{"formula": "Ag2Rh4Ir6Sb8Te7Se9", "sg": "P3, #143", "case": "gap: HSE06, wavelength: 365, period: 100, width: 30, height: 150", "xc": "Meep, on r2SCAN+rVV10", "wire grid's extinction ratio at 365 nm [dB]": 42.7, "wire grid's transmittance at 365 nm [%]": 62}
{"formula": "Hf2Pt2InAs", "sg": "I-42d, #122", "case": "gap: HSE06, wavelength: 365, period: 100, width: 30, height: 150", "xc": "an index that was given by hand", "remark": "a lower bound, with an index that was given by hand", "wire grid's extinction ratio at 365 nm [dB]": 67.6}
{"formula": "Ta2Ir2InSb", "sg": "I-42d", "xc": "Meep, on r2SCAN with the gap of HSE06", "wire grid's extinction ratio at 365 nm [dB]": 49.6, "wire grid's transmittance at 365 nm [%]": 57}
{"formula": "Sr2AuSi3", "sg": "Fmmm", "xc": "Meep, on r2SCAN", "wire grid's extinction ratio at 365 nm [dB]": 30.1, "wire grid's transmittance at 365 nm [%]": 65}